First-principles data

Mn substituting for Sc in MgSc$_2$Si$_2$ (P4/mbm, No. 127) (1 out of 12) was studied in HSE06, where its density of states within about 0.4 eV of the Fermi energy equals 0.296 states/eV per atom, its spin polarization ratio near the Fermi energy equals 7.80 %, its total spin magnetic moment of the cell equals 4.048 μ_B and its maximum local spin moment equals 4.381 μ_B.
Within MS1, the (110) surface of CaSe$_4$Y$_2$ (Imma, No. 74) (5.8 Å thick layer) is found to have a valence band maximum below the vacuum level of 5.53 eV.
A neutral Sc vacancy (6-fold site) in Sc5CSe4 (I4/m) (30-atom cell, from the pure elements) was studied in r2SCAN+rVV10, where its formation energy equals 2.02 eV.
A 2D slab of Pt$_2$S$_4$Te$_2$V (C2/m, No. 12) (layer count 1) was studied in HSE06+D3(BJ), where its calculated band gap equals 0.00 eV.
The (100) surface of Fe7Si (I4/mmm) (3.9 Å film) was studied in HSE06 (remark: doubtful: it includes the strain energy of another functional's geometry), where its E$_{surf}$ equals 2.04 J/m^2.
Within WC, a neutral As vacancy in GaAl3As4 (I-42m) (32-atom cell, from the pure elements) (remark: doubtful: it includes the strain energy of another functional's geometry) is found to have a formation energy of 3.67 eV.
Within TM, Hf substituting for Ta (site 1 of 2) in 1T'-tantalum(IV) telluride (1 out of 9) is found to have a density of states within about 0.4 eV of the Fermi energy of 0.425 states/eV per atom.
Within PBEsol, the (11$\bar{2}$0) surface of Al$_2$As$_2$BP (P3m1, No. 156) (9.4 Å thick layer) is found to have a valence band maximum below the vacuum level of 4.97 eV.
Within HSE06, Br substituting for F in a sheet of copper trifluoride (1 out of 24) (remark: doubtful) is found to have a conduction band minimum below the vacuum level of 8.14 eV.
Within vdW-DF-C09, Fe substituting for Co in CoIr$_2$Nb (P4/mmm, No. 123) (1 out of 8) is found to have a density of states within about 0.4 eV of the Fermi energy of 0.696 states/eV per atom.
A sheet of LaH2I (R-3m) (2 layers) was studied in r2SCAN+D3(BJ), where its hole effective mass (harmonic mean over directions) equals 2.090 m_e.
The (11$\bar{2}$0) surface of C$_3$Nb$_2$VW (R3m, No. 160) (7.7 Å thick layer) was studied in BEEF-vdW (remark: doubtful: it includes the strain energy of another functional's geometry), where its E$_{surf}$ equals 2.94 J/m^2.
Within PBEsol, neutral interstitial Mg in Mg$_3$N$_8$Ta$_3$Ti (R$\bar{3}$m, No. 166) (30-atom host supercell) is found to have a density of states within about 0.4 eV of the Fermi energy of 0.243 states/eV per atom.
Within SOGGA, Y substituting for La in CsLaSTe (R3m, No. 160) (1 out of 13) is found to have a substitution energy E$_{sub}$ of 0.21 eV.
The (100) surface of ordered In$_{0.2}$Ga$_{0.8}$Sb (Imm2, No. 44) (8.8 Å thick layer) was studied in SevenNet-l3i5 (machine-learned potential), where its E$_{surf}$ equals 0.35 J/m^2.
The (100) surface of ordered Cs$_{0.2}$Rb$_{0.8}$I (Immm, No. 71) (7.8 Å thick layer) was studied in optB88-vdW (remark: doubtful: it includes the strain energy of another functional's geometry), where its E$_{surf}$ equals 0.26 J/m^2.
The (11-20) surface of PbSn2S3 (P-3m1) (4.1 Å film) was studied in LDA, where its calculated E$_g$ (direct) equals 1.445 eV.
Within LDA, a neutral Bi vacancy in Zr6GaBi2 (P-62m) (27-atom cell, from the pure elements) (remark: doubtful: it includes the strain energy of another functional's geometry) is found to have a formation energy of 4.44 eV.
Within GW (G0W0@r2SCAN), a neutral Si-on-Mn antisite (site 2 of 2) in MnNa$_2$Se$_4$Si (P$\bar{4}$, No. 81) (32-atom host supercell) is found to have a calculated largest eigenvalue gap in the neighborhood of the Fermi level of 2.470 eV and a calculated E$_{LUMO}$ − E$_{HOMO}$ of 2.470 eV.
Within PBEsol, Li4Sn2S5O (Cm) (remark: doubtful) is found to have a hole effective mass (harmonic mean over directions) of 2.681 m_e.
AlTaY (P4/nmm, No. 129) was studied in r2SCAN+SOC, where its density of states within about 0.4 eV of the Fermi energy equals 0.779 states/eV per atom.
A neutral vacant Ge site (site 3 of 3) in Ge$_3$Sc (Cmcm, No. 63) (32-atom host supercell) was studied in HISS, where its density of states within about 0.4 eV of the Fermi energy equals 0.285 states/eV per atom.
Within r2SCAN+SOC, the (10$\bar{1}$0) surface of ordered Ba$_{0.5}$Ca$_{0.5}$F (R$\bar{3}$m, No. 166) (5.0 Å thick layer) (remark: doubtful) is found to have a vacuum work function of 2.61 eV.
Co$_3$GeNiSi (Pmn2$_1$, No. 31) was studied in SOGGA (remark: doubtful: it includes the strain energy of another functional's geometry), where its formation energy from the elements equals -0.45 eV atom⁻¹.
Within PBEsol, the (10-10) surface of Mg3La3Pt2Pd (P-62m) (19.8 Å film) is found to have a density of states within about 0.2 eV of the Fermi energy of 0.812 states/eV per atom.
Ta substituting for W in Fe$_2$NiW (I$\bar{4}$m2, No. 119) (1 out of 8) was studied in PBEsol, where its lattice parameter a equals 3.617 Å, its cell parameter along the c axis equals 7.143 Å, its doped-site bond distance d$_{avg}$, averaged over the 12 nearest neighbours equals 2.573 Å and its ΔV/V (per-atom volumes) equals 0.524 %.
A neutral interstitial C atom in Te$_8$Ti$_5$ (C2/m, No. 12) (26-atom host supercell) was studied in TASK, where its density of states within about 0.4 eV of the Fermi energy equals 0.602 states/eV per atom.
Within r2SCAN+rVV10+SOC, CrISe (Pmmn, No. 59) is found to have a maximum local spin moment of 3.157 μ_B and a maximum absolute site-resolved orbital moment m$_{orb}$ of 0.021 μ_B.
Within HSE12s, the (010) surface of ordered Bi$_2$S$_{2.5}$Se$_{0.5}$ (C2/m, No. 12) (6.1 Å thick layer) is found to have a calculated band gap of 1.18 eV.
A neutral Al-on-Pt antisite in Al$_6$BaPt (P4/mmm, No. 123) (32-atom host supercell) was studied in LDA, where its density of states within about 0.4 eV of the Fermi energy equals 0.267 states/eV per atom.
Within HISS, the (001) surface of MoO$_6$Sc$_2$ (P4$_2$/mnm, No. 136) (13.9 Å thick layer) is found to have a calculated band gap of 3.71 eV.
Within PBEsol, neutral interstitial Sr in H$_5$NiSr$_2$ (I4mm, No. 107) (32-atom host supercell) (remark: doubtful) is found to have a total spin magnetic moment of the cell of 1.125 μ_B.